DFT results

ScZrRuIr [F-43m] was studied in r2SCAN, where its N(E) within ~0.2 eV of E$_{F}$ equals 0.235 states/eV per atom.

Hf$_{2}$Ge [I4/mcm] (ε$_{biax}$ = -3% in the (001) plane, all other strains zero) was studied in LDA, where its N(E) within ~0.2 eV of E$_{F}$ equals 0.449 states/eV per atom.

Nb5Mo3 [P4/mmm] (+2% biaxial strain in the (100) plane, other dimensions held) was studied in WC, where its N(E) within ~0.2 eV of E$_{F}$ equals 0.851 states/eV per atom.

CuAg$_{2}$Mg [I4/mmm] (ε$_{biax}$ = -1.2% in the (110) plane) was studied in r2SCAN, where its N(E) within ~0.2 eV of E$_{F}$ equals 0.282 states/eV per atom, its average Fermi velocity equals 12.71 10⁵ m/s, its elastic strain energy equals 1.961 meV/atom and its mean in-plane stress (negative in compression) equals -1.702 GPa.